Compound, Space group, Case, Functional, Remark, Calculated band-gap energy [eV], expt.
Ta2CoAl3, R-3m, -, PBEsol+DMFT, -, 0.00, -
HgP2, C2/m, -, HSE06 hybrid DFT, -, 0.00, -
BiSbSTeSe, Cm, (100) plane strained biaxially by -1%, B1WC, -, 0.74, -
RbCd2BO3Br2, R32, -, r2SCAN+D3(BJ), -, 3.03, -
AgRhSe₂, R3̄m, constrained to the NaRhSe₂ lattice, TM, doubtful: the gap is so narrow that the bands may be crossed or inverted, 0.04, -
W₃Zn₂CdGe₆, Fmmm, -, HSE06 hybrid DFT, -, 0.00, -
ordered CdS₀.₂₅Se₀.₇₅, Pm, "+1.6% biaxial strain in (001), no Poisson relaxation", r2SCAN meta-GGA, -, 1.07, -
fluorite calcium fluoride, -, -, mBEEF, -, 8.22, band gap = 11.8 eV